| compound | space group | method | result |
|---|---|---|---|
| LiNbIrIn | F-43m | PBEsol on HSE06 bands + spin-orbit coupling | 300 K electron mobility averaged over x, y and z 257.1 cm2/V·s; direction-averaged hole drift mobility at 300 K 376.8 cm2/V·s |
| MgAuO2 | C2/m | DFT-HSE06 | theoretical lowest direct band-gap energy E_dir 1.952 eV |
| Sc3GeSe2 | Immm | DFT-PBEsol | formation energy -1.48 eV per atom |
| chalcopyrite CdSiAs2 | I-42d | DFT-PBEsol | atomic volume 23.7 Å³ per atom |
| InGaAl3Sb5 | Imm2 | DFT-PBEsol | formation energy -0.10 eV per atom |
| Nb-Ru-Pt-Pd compound NbRuPtPd | Pmmm | SCAN | density of electronic states g(E) within roughly 0.2 eV on either side of the Fermi level 0.665 states/eV per atom; average Fermi velocity 3.576 10⁵ m/s |
| InGaAlN3 (indium gallium aluminum nitride) | P63mc | DFT-PBEsol | polycrystalline transverse sound velocity 3.829 km s⁻¹; Θ_D (elastic) 549.6 K |
| Mg-Y-Au compound MgY2Au | P4/mmm | HISS | density of electronic states g(E) within roughly 0.2 eV on either side of the Fermi level 0.531 states/eV per atom; average Fermi velocity 5.437 10⁵ m/s |